Formula; System; Theory; Remark; Energy relative to the antipolar Pbca film [meV per formula unit]
tetragonal (P42/nmc) ZrO2 with Ga on 6.25% of the cation sites and compensating vacancies on 1.56% of the O sites; clamped to the polar phase's (111) plane at -3% biaxial strain, in its own lowest orientation, one quasi-random Zr30Ga2O63 cell; HSE06 on r2SCAN+rVV10 geometries; the same calculation in r2SCAN+rVV10 missed its lab check; -64.7